Zr2TaSn in Cmcm | DFT-r2SCAN (remark: without LO-TO splitting) | highest phonon wavenumber at q = 0 (without LO–TO splitting) 232 cm^-1
Cd4SSe2Te in I-42m | DFT-HSE06 | electron effective mass m* 0.12 mₑ
WMoSn in I4/mmm, at 4.5 GPa | AM05 | atomic volume 17.8 Å3/atom
Na2LiInI4 in I4/mmm | HISS+SOC | bulk modulus B0 17 GPa
RhAu2Zn3 in P4/mmm | DFT-HSE06 | density of states within about 0.4 eV of the Fermi energy 0.204 states/eV per atom
Mg5HgO6 in P-6m2 | DFT (LDA) | reciprocal of the direction-averaged inverse hole effective mass 0.590 mₑ
MgTiAu2 in P63/mmc | r2SCAN+SOC | calculated energy band gap 0.00 eV
CaPr2S3 in P-3m1 | TASK | density of states within about 0.2 eV of the Fermi energy 1.392 states/eV per atom | spin polarization P close to the Fermi level 87.54 % | largest local magnetic moment (spin contribution) 2.201 Bohr magnetons
Cu2MgSnS2Se2 in C2 | DFT-HSE06 | electron effective mass m* 0.17 mₑ
Mg6In2N in P4/mmm | DFT-HSE06 (remark: doubtful: the average over energy may be far from the value at the Fermi level itself, and can even change the other way) | density of states within about 0.2 eV of the Fermi energy 0.272 states/eV per atom
Sc2HgIn in Fm-3m | r2SCAN+SOC | ΔHf -0.56 eV atom⁻¹
Pb7ZnTe8 in Pmmm | PET-OMAD-S (machine-learned potential) (remark: without LO-TO splitting) | highest phonon wavenumber at q = 0 (without LO–TO splitting) 130 cm^-1